Calculated properties

Task: estimate the DFT-LDA result for the Ruddlesden–Popper (RP) compound Ca4Zr3O10 ((001) film at +2% biaxial strain, space group Pc, the ideal Ruddlesden-Popper cell's axes a ≤ b, single domain at 0 K and fixed strain) (remark: not checked against measurements; the Ruddlesden-Popper cell can't hold tilts that may lower it; r2SCAN+rVV10 missed a lab check of how strain shifts anatase's soft mode).
Answer: induced OOP polarization at 1 MV/cm (dielectrically softer sense) 1.92 μC cm⁻² and volumetric energy storage density (ESD) at 1 MV/cm across the film thickness in the softer bias polarity 0.96 J/cm³

Q: What does DFT (PBEsol) give for perovskite KNbO3 ((110) film at 0% biaxial strain, space group R3m, pseudocubic axes a ≤ b, single domain at 0 K and fixed strain) (remark: the same calculation in r2SCAN+rVV10 missed its lab check; the cell is polar, so this may be a frozen ferroelectric's response; one mode may be slightly unstable; r2SCAN+rVV10 missed a lab check of how strain shifts anatase's soft mode)?
A: The induced OOP polarization at 1 MV/cm (dielectrically softer sense) is 3.51 μC cm⁻² and the volumetric energy storage density (ESD) at 1 MV/cm across the film thickness in the softer bias polarity is 1.80 J/cm³.